DFT results

monoclinic C₁₂N₂F₁₀ (No. 15), (111) facet / r2SCAN+rVV10 / surface energy 0.12 J/m²
orthorhombic ZrWMo (No. 74), (110) facet / r2SCAN / surface energy 3.04 J/m²
rhombohedral Hg, (112̄3) facet / r2SCAN+rVV10 (remark: perhaps lowered by a distortion) / surface energy 0.53 J/m²
orthorhombic Sc₃Ge₇ (No. 65), (131) facet / r2SCAN+rVV10 / surface energy 1.10 J/m²
monoclinic Sr₂₃PdNb₄O₃₂ (No. 8), (101̄) facet / r2SCAN (remark: may be polar) / surface energy 0.66 J/m²
Cu3InO6 (R-3), (02-21) surface / r2SCAN / surface energy 0.34 J/m²
Ag16SnGe7O24 (P1), (311) surface / r2SCAN / surface energy 0.60 J/m²
hexagonal BaNi₃Si₂ (No. 194), (0001) facet, non-spin-polarized / r2SCAN / surface energy 0.97 J/m²
tetragonal ZnInGaS₄ (No. 82), (103) facet / r2SCAN+rVV10 / surface energy 0.79 J/m²
monoclinic Ti₅O (No. 15), (311) facet / r2SCAN / surface energy 2.13 J/m²
trigonal Na₈Tl₇Ni₈GaF₄₈ (No. 149), (0001) facet / r2SCAN (remark: may be polar) / surface energy 0.49 J/m²
orthorhombic Y₃AlS₆ (No. 36), (221) facet / r2SCAN+rVV10 / surface energy 0.76 J/m²
monoclinic Lu₁₂Sb₃PO₂₈ (No. 12), (401̄) facet / r2SCAN / surface energy 1.16 J/m²
YSn2 (Cmcm), (111) surface / r2SCAN / surface energy 0.83 J/m²
Nb2Be3Al (P63/mmc), (11-22) surface / r2SCAN / surface energy 2.61 J/m²
Ti4Cd2O (C2/m), (001) surface / r2SCAN / surface energy 1.31 J/m²